Simulation summary

Formula & Space group & Case & Theory & Remark & Calculated band gap [eV] & experiment \\
\hline
Cu2GeSe2Te & Imm2 & (100) surface, 4.0 Å film & HSE06 & - & 1.34 & - \\
tetragonal MnNi₃(100) surface & I4/mmm & d_slab = 7.0 Å & PBEsol & not the ground state & 0.00 & bulk MnNi3 (ordered fcc, Pm-3m): band gap 0 eV (metallic, no gap) \\
InAl3GaSb5 & Cm & - & evGW0@r²SCAN & - & 1.40 & - \\
orthorhombic SrHN & Pnma & - & HSE12 & - & 3.60 & - \\
tetragonal Rb₂MoCl₄Br₂ & I4/mmm & - & LDA & - & 0.00 & - \\
orthorhombic Al₃Sb₂As & Cmcm & - & OFR2 & - & 0.00 & - \\
orthorhombic Zr₂IrPtSi₂(100) surface & Pmn2₁ & d_slab = 5.8 Å & HSE06 & - & 0.00 & - \\
tetragonal Mg₂GeSe₄ & I4̄2m & - & r2SCAN & - & 2.41 & Mg2GeSe4 (orthorhombic, Pnma): band gap 2.02 eV (single crystal) \\
tetragonal Pt₈Pd(110) surface & I4/mmm & d_slab = 11.7 Å & HSE06 & - & 0.00 & - \\
orthorhombic LaInO₃ (lanthanum indium oxide) & Imma & - & rVV10 & - & 2.69 & - \\
tetragonal Ti₈In(100) surface & I4/mmm & d_slab = 13.3 Å & HSE06 & - & 0.00 & - \\
tetragonal Mg₅La₂Y & I4/mmm & - & r2SCAN & - & 0.00 & - \\
monoclinic Sr₂CaYMg₈Pt₄ & Cm & - & AM05 & - & 0.00 & - \\
tetragonal Cu₈Ge(100) surface & I4/mmm & d_slab = 11.4 Å & vdW-DF3-opt1 & - & 0.00 & - \\
tetragonal InAl₂As₂Sb & I4̄m2 & - & LDA & - & 0.58 & - \\
monoclinic Ta₅Mo(100) surface & C2/m & d_slab = 19.6 Å & PBEsol & - & 0.00 & - \\
tetragonal ZrNb₄Mn₅ & P4/mmm & - & LDA & - & 0.00 & - \\
tetragonal Ti₄Ru₅Ga(110) surface & P4/mmm & d_slab = 4.3 Å & HSE06 & - & 0.00 & - \\
tetragonal BaPd₂InAl(100) surface & P4/nmm & d_slab = 9.1 Å & PBEsol & - & 0.00 & - \\
Pt3TeSe5 & R3 & - & rVV10 & - & 0.00 & - \\
tetragonal Ta₂Pd₃(110) surface & I4/mmm & d_slab = 4.0 Å & HSEsol & - & 0.00 & - \\
tetragonal MgLa₆Sn & P4/mmm & - & HSE06 & - & 0.00 & - \\
In3S4 & Cmmm & - & HSE06 & - & 0.00 & - \\
cubic PtBiS & P2₁3 & - & LDA & - & 0.00 & - \\